Calculated properties

BEEF-vdW on rescaled rev-vdW-DF2 geometries predicts that ε-TaN(10-11), N-terminated, with one N at 0.8 Å depth replaced by Zr (Zr relaxes off the site) (remark: the same calculation in rev-vdW-DF2 missed its lab check on pure metals) has a defect formation energy of substitutional Zr at N site, referenced to elemental solid Zr and gaseous NH3 minus 3/2 H2 of 1.80 eV.
RPBE//rev-vdW-DF2 gives Co(CO)4 adsorbed on Al/Co-terminated CoAl(110) precovered with 14.3 Al per nm² (0.91 nm² cell) (remark: the same calculation in rev-vdW-DF2 missed its lab check on clean surfaces) a surface binding energy of the adsorbate, E_b (negative if bound) of -1.84 eV.
r²SCAN gives fluorine substituting for oxygen neighboring zinc substituting for aluminum in alpha-Al2O3 (in its lowest form at each charge) (remark: not checked against measurements) a defect relaxation volume for q = 0 of 5.8 Å3, a strain derivative of the formation energy in charge state 0 under tensile biaxial strain in the (001) plane of -161 meV/%, a lowest slope of formation energy vs. tensile strain among defect orientations, uniaxial stress along [100], charge 0 of -77 meV/% and a dE_f/dε for uniaxial stress ∥ [100] (ε > 0 in tension, q = 0, max. over orientations) of -43 meV/%.
r2SCAN+rVV10 predicts that the clean (110) surface of GaAs following HCl adsorption to a coverage of 6.7 molecules/nm² (1.35 nm² cell) (remark: a rebuilt layer, which a real surface needn't reach; from a provisional projection) has a mean ICOHP in the unmodified structure for the back bonds to As that remain intact when surface Ga binds 1 added Cl and is lifted of -5.55 eV and a bond-averaged ICOHP after modification between a lifted surface Ga bound to 1 added Cl and the As neighbours to which it is still back-bonded of -4.79 eV.